Calculated properties

Calculations on Sr<sub>2</sub>GeS<sub>3</sub> (space group #15) with DFT-PBEsol yield a conduction-band effective mass of 0.56 m_0.

Calculations on gallium orthoniobate (space group #1) (P1 site ordering, fraction of unlike pairs = 65%) with DFT (r2SCAN) (remark: doubtful) yield a conduction-band effective mass of 3.14 m_0.

With DFT (r2SCAN), we obtain for lead(II) metavanadate (space group #162) (remark: doubtful) a conduction-band effective mass of 2.05 m_0.

Calculations on KLiTeBr<sub>4</sub>Cl<sub>2</sub> (space group #5) with DFT (LDA) yield a conduction-band effective mass of 1.00 m_0.

With optB88-vdW, we obtain for C<sub>2</sub>I<sub>4</sub>O<sub>2</sub>Pt<sub>2</sub> (space group #15) (-1.5% isotropic strain within the (001) plane) a conduction-band effective mass of 2.05 m_0.

With HSE06+D3(BJ), we obtain for C<sub>8</sub>H<sub>6</sub>Te<sub>2</sub> (space group #14) (remark: doubtful) a conduction-band effective mass of 1.75 m_0.

With vdW-DF-C09, we obtain for wolframite-type scandium orthotantalate (uniaxial strain ε = -2.4% along [010]) (remark: doubtful) a conduction-band effective mass of 2.03 m_0.

Calculations on Zn<sub>3</sub>SeTe<sub>2</sub> (space group #21) (-0.75% isotropic strain within the (001) plane) with hybrid DFT (HSE06) yield a conduction-band effective mass of 0.10 m_0.